With r2SCAN+rVV10, we obtain for a parallel bilayer of PtS2 on H-MoTe2 with its upper layer shifted 1/6 of the cell's long diagonal from AbA AbC stacking (sites lettered from the bottom, anions in capitals, strained to a common lattice, AbA BcA is at 1/3) (remark: not checked against measurements) an energy relative to AbA BcA stacking of 68.62 meV per unit cell, an interlayer spacing between the facing atomic planes of 3.661 Å and an electrostatic potential step (vacuum above minus below) of -190.0 mV.